Computed values

intermetallic ScMg11Hg (space group C2/m), H_i center
functional: r²SCAN
binding energy of a single interstitial H atom: 0.22 eV
volume occupied by a single inserted H atom: 0.5 Å^3
Δμ_tot of the cell upon incorporation of a single H atom: 0.00 Bohr magnetons

intermetallic CoNi2 (space group Immm), H_i center
functional: r²SCAN
binding energy of a single interstitial H atom: -0.25 eV
volume occupied by a single inserted H atom: 2.0 Å^3

ordered Hf0.75Zr0.25N (space group P6_3/mmc), H_i center
functional: r²SCAN
binding energy of a single interstitial H atom: -0.52 eV
volume occupied by a single inserted H atom: 2.5 Å^3
Δμ_tot of the cell upon incorporation of a single H atom: 0.00 Bohr magnetons

BaPdZn (space group P63/mmc), interstitial H
functional: r²SCAN
binding energy of a single interstitial H atom: 0.13 eV
volume occupied by a single inserted H atom: 1.8 Å^3
Δμ_tot of the cell upon incorporation of a single H atom: 0.00 Bohr magnetons

BaPtSi2 (space group Pmmn), interstitial H
functional: r²SCAN
binding energy of a single interstitial H atom: 0.30 eV
volume occupied by a single inserted H atom: 1.5 Å^3
Δμ_tot of the cell upon incorporation of a single H atom: 0.00 Bohr magnetons

intermetallic Sr2Ni5Cu12 (space group R-3m), H_i center
functional: r²SCAN
binding energy of a single interstitial H atom: 0.06 eV
volume occupied by a single inserted H atom: 3.3 Å^3
Δμ_tot of the cell upon incorporation of a single H atom: 0.16 Bohr magnetons

ε-CoSi, H_i center
functional: r²SCAN
binding energy of a single interstitial H atom: -1.00 eV
volume occupied by a single inserted H atom: 2.6 Å^3
Δμ_tot of the cell upon incorporation of a single H atom: 0.00 Bohr magnetons

intermetallic EuMgPd (space group Pnma), H_i center
functional: r²SCAN
binding energy of a single interstitial H atom: 0.23 eV
volume occupied by a single inserted H atom: 3.2 Å^3
Δμ_tot of the cell upon incorporation of a single H atom: -0.06 Bohr magnetons

Ta3SiC2 (space group P6_3/mmc), H_i center
functional: r²SCAN
binding energy of a single interstitial H atom: -0.86 eV
volume occupied by a single inserted H atom: 1.5 Å^3
Δμ_tot of the cell upon incorporation of a single H atom: 0.00 Bohr magnetons

intermetallic Pd7Al3 (space group C2/m), H_i center
functional: r²SCAN
binding energy of a single interstitial H atom: -0.04 eV
volume occupied by a single inserted H atom: 2.3 Å^3
Δμ_tot of the cell upon incorporation of a single H atom: 0.00 Bohr magnetons

Ti4AlC3 (titanium aluminum carbide) (space group P6_3/mmc), H_i center
functional: r²SCAN
binding energy of a single interstitial H atom: 0.22 eV
volume occupied by a single inserted H atom: 1.5 Å^3
Δμ_tot of the cell upon incorporation of a single H atom: 0.00 Bohr magnetons

HfZr4N (hafnium zirconium nitride) (space group C2/c), H_i center
functional: r²SCAN
binding energy of a single interstitial H atom: 0.86 eV
volume occupied by a single inserted H atom: 3.0 Å^3
Δμ_tot of the cell upon incorporation of a single H atom: 0.00 Bohr magnetons

ZrAl3-type MgPd3, H_i center
functional: r²SCAN
binding energy of a single interstitial H atom: 0.39 eV
volume occupied by a single inserted H atom: 2.7 Å^3
Δμ_tot of the cell upon incorporation of a single H atom: 0.00 Bohr magnetons

Sc2SnSb (scandium tin antimonide) (space group Cmcm), H_i center
functional: r²SCAN
binding energy of a single interstitial H atom: -0.22 eV
volume occupied by a single inserted H atom: 2.0 Å^3
Δμ_tot of the cell upon incorporation of a single H atom: 0.00 Bohr magnetons

hcp Fe, H_i center
functional: r²SCAN
binding energy of a single interstitial H atom: 0.79 eV
volume occupied by a single inserted H atom: 1.4 Å^3
Δμ_tot of the cell upon incorporation of a single H atom: -0.51 Bohr magnetons

luzonite-type In0.75Ga0.25As (space group P-43m), H_i center
functional: r2SCAN+rVV10
binding energy of a single interstitial H atom: -1.53 eV
volume occupied by a single inserted H atom: 17.9 Å^3
Δμ_tot of the cell upon incorporation of a single H atom: 0.00 Bohr magnetons

Pr2Pd21P6 (praseodymium palladium phosphide) (space group Fm-3m), H_i center
functional: r²SCAN
remark: 4f moments left out
binding energy of a single interstitial H atom: -0.43 eV
volume occupied by a single inserted H atom: 4.3 Å^3
Δμ_tot of the cell upon incorporation of a single H atom: 0.00 Bohr magnetons

Ba6La2Fe4O15 (space group Cc), interstitial H
functional: r2SCAN+U
binding energy of a single interstitial H atom: -0.27 eV
volume occupied by a single inserted H atom: 4.2 Å^3
Δμ_tot of the cell upon incorporation of a single H atom: -1 Bohr magnetons

Al3O3N (space group R-3m), H_i center
functional: r²SCAN
binding energy of a single interstitial H atom: -3.21 eV
volume occupied by a single inserted H atom: 2.7 Å^3
Δμ_tot of the cell upon incorporation of a single H atom: 1 Bohr magnetons

RbPrB12 (rubidium praseodymium boride) (space group Fm-3m), H_i center
functional: r²SCAN
remark: in a cell of 14 atoms
binding energy of a single interstitial H atom: -1.09 eV
volume occupied by a single inserted H atom: 2.0 Å^3

intermetallic CoAl2 (space group Fd-3m), H_i center
functional: revTPSS
remark: in a cell of 24 atoms
binding energy of a single interstitial H atom: -0.14 eV
volume occupied by a single inserted H atom: 2.6 Å^3

La2Ni7 (space group R-3m), interstitial H
functional: r²SCAN
binding energy of a single interstitial H atom: 0.33 eV
volume occupied by a single inserted H atom: 3.9 Å^3
Δμ_tot of the cell upon incorporation of a single H atom: -0.41 Bohr magnetons

intermetallic Ba8Pt5 (space group Amm2), H_i center
functional: r2SCAN+rVV10
binding energy of a single interstitial H atom: 0.61 eV
volume occupied by a single inserted H atom: 2.1 Å^3
Δμ_tot of the cell upon incorporation of a single H atom: 0.00 Bohr magnetons

γ-Ca2SiO4, H_i center
functional: r²SCAN
binding energy of a single interstitial H atom: -2.29 eV
volume occupied by a single inserted H atom: 1.7 Å^3
Δμ_tot of the cell upon incorporation of a single H atom: 1 Bohr magnetons